{"compound": "Pt3Zn", "space_group": "Fmmm", "method": "r2SCAN+SOC", "computed band gap E_g [eV]": 0.00}
{"compound": "HfZrTiTe6", "space_group": "P3m1", "method": "rVV10", "computed band gap E_g [eV]": 0.00}
{"compound": "WTaNbRu3", "space_group": "P4mm", "method": "PBEsol+SOC", "computed band gap E_g [eV]": 0.00}
{"compound": "Rb2AgRhH6", "space_group": "P-3m1", "system": "-4.5% biaxial strain in the (0001) plane", "method": "PBEsol", "computed band gap E_g [eV]": 2.22}
{"compound": "La2PtGe3", "space_group": "Imm2", "system": "on the lattice of La2PtSi3", "method": "HISS", "computed band gap E_g [eV]": 0.00}
{"compound": "Cd2Mg2SSe3", "space_group": "P3m1", "method": "r2SCAN", "computed band gap E_g [eV]": 1.82}
{"compound": "Ba2Zn2SiPb", "space_group": "P-6m2", "system": "+2.25% shear strain between [1-100] and [11-20]", "method": "PBEsol", "computed band gap E_g [eV]": 0.00}
{"compound": "Ga3AlN3As", "space_group": "Pm", "system": "+1.2% biaxial strain in the (001) plane", "method": "mBEEF", "computed band gap E_g [eV]": 0.00}
{"compound": "Rb2PdF5", "space_group": "P4/mmm", "system": "+2.4% biaxial strain in the (100) plane, other dimensions held", "method": "PBEsol", "computed band gap E_g [eV]": 0.00}
{"compound": "CdIn2SiN4", "space_group": "I-42m", "method": "DSH", "computed band gap E_g [eV]": 1.75}
{"compound": "SrCaMg4Al2Sn2", "space_group": "Amm2", "method": "PBEsol", "computed band gap E_g [eV]": 0.00}
{"compound": "AlB2-type chromium diboride", "system": "+2.25% biaxial strain in the (11-20) plane", "method": "LDA", "computed band gap E_g [eV]": 0.00, "observed": "unstrained CrB2 (P6/mmm): band gap 0 eV (a metal, no gap)"}
{"compound": "Ta2O5", "space_group": "Pmmn", "system": "-2% biaxial strain in the (001) plane", "method": "TM", "computed band gap E_g [eV]": 2.87, "observed": "unstrained Ta2O5 (phase not stated): band gap 4.0 eV"}
{"compound": "CsRb3K2As2", "space_group": "P3m1", "system": "+1% uniaxial strain along [0001]", "method": "LAK", "computed band gap E_g [eV]": 0.38}
{"compound": "PbSn2Te3", "space_group": "P-3m1", "method": "B3PW91", "computed band gap E_g [eV]": 0.81}
{"compound": "Zn4SeS2Te", "space_group": "Cm", "method": "HSE06", "computed band gap E_g [eV]": 1.74}
{"compound": "TiMo2TaSi4", "space_group": "Pmm2", "system": "-3% uniaxial strain along [010]", "method": "HSE06", "computed band gap E_g [eV]": 0.00}
{"compound": "FrInTe2", "space_group": "P63/mmc", "method": "r2SCANh", "computed band gap E_g [eV]": 1.22}
{"compound": "ScPd2Zn2", "space_group": "P-3m1", "method": "HSE06", "computed band gap E_g [eV]": 0.00}
{"compound": "Hf5Mo", "space_group": "Cmmm", "method": "HISS", "computed band gap E_g [eV]": 0.00}
{"compound": "PtNi3Si2", "space_group": "P4mm", "method": "r2SCAN", "computed band gap E_g [eV]": 0.00}
{"compound": "MgHg4SeTe4", "space_group": "Imm2", "method": "GAM", "computed band gap E_g [eV]": 0.00}
{"compound": "LuTaS4", "space_group": "P2/c", "method": "HSE06", "computed band gap E_g [eV]": 1.76}
{"compound": "InAl3As3Bi", "space_group": "P3m1", "method": "PBEsol", "computed band gap E_g [eV]": 0.00}
{"compound": "cubic CdO2", "space_group": "Pa-3", "system": "-2.4% biaxial strain in the (110) plane", "method": "r2SCANh+SOC", "computed band gap E_g [eV]": 2.81}
{"compound": "Zr6AlC", "space_group": "R-3", "method": "HSE06", "computed band gap E_g [eV]": 0.00}
{"compound": "BeZnSnSiP4", "space_group": "I-4", "method": "HSE06", "computed band gap E_g [eV]": 1.57}
{"compound": "TiMoNi", "space_group": "I4mm", "method": "HSE06", "computed band gap E_g [eV]": 0.00}
{"compound": "NbIrSn", "space_group": "F-43m", "system": "+1.6% biaxial strain in the (001) plane, other dimensions held", "method": "SCAN", "computed band gap E_g [eV]": 0.89}
{"compound": "Y3RuZn2", "space_group": "P4/mmm", "method": "HISS", "computed band gap E_g [eV]": 0.00}
{"compound": "BaRh2GeAs", "space_group": "Fmm2", "method": "HISS", "computed band gap E_g [eV]": 0.00}
{"compound": "CaFI", "space_group": "P4/nmm", "method": "HSE06", "computed band gap E_g [eV]": 5.47}